crystal	symmetry	theory	Ta 5d orbital occupancy per atom	occupied Ta 5d band center relative to the Fermi level [eV]	Co 3d orbital occupancy per atom	occupied Co 3d band center relative to the Fermi level [eV]	Ni 3d orbital occupancy per atom	occupied Ni 3d band center relative to the Fermi level [eV]
CoNiTaZn	F-43m, #216	DFT-r2SCAN	4.4	-3.02	7.8	-2.59	8.8	-2.77